Simulation summary

LiY2AgSe4 in P2/m
functional: r2SCAN
volume: 24 Å3/atom

AgBaAs2 in Cmcm, orthorhombic
functional: r2SCAN+rVV10
volume: 25 Å3/atom

Fe4TiZr2As4 in Pm, monoclinic
functional: r2SCAN
volume: 16 Å3/atom

CuPt2Y2 in Immm, orthorhombic
functional: r2SCAN
volume: 20 Å3/atom

MoP2 (molybdenum diphosphide) in C2/m, monoclinic
functional: r2SCAN
volume: 15 Å3/atom

InCu2Sr6 in Immm, orthorhombic
functional: r2SCAN
volume: 37 Å3/atom

C20H34N4O18U2 in P-1, triclinic
functional: r2SCAN+rVV10
volume: 9 Å3/atom

Pt6NiFe5 in Cmmm, orthorhombic
functional: r2SCAN
volume: 14 Å3/atom